Simulation summary

nickel monosilicide (space group No. 62), isostructural with MnP, axes chosen so that b < a < c, one-dimensional strain normal to (001), lateral dimensions held constant
functional: r²SCAN
remark: the structure may change to another form before the highest stress; past the first instability in r2SCAN
in-plane normal stress (along [100], at the highest stress, positive in tension): 22.9 GPa
in-plane normal stress (perpendicular to [100] in the plane, at the highest stress, positive in tension): 18.7 GPa
shortest Ni-Ni distance (among the unstrained crystal's neighbours, at the highest stress): 2.56 Å
longest Ni-Ni distance (among the unstrained crystal's neighbours, at the highest stress): 3.93 Å
shortest Si-Si distance (among the unstrained crystal's neighbours, at the highest stress): 3.45 Å
longest Si-Si distance (among the unstrained crystal's neighbours, at the highest stress): 3.45 Å